Computed values

[r2SCAN] cubic ZrAs in Fm-3m: phonon-limited resistivity at room temperature along the most conductive direction (r2SCAN, with any spin-orbit correction) = 41.07 μΩ·cm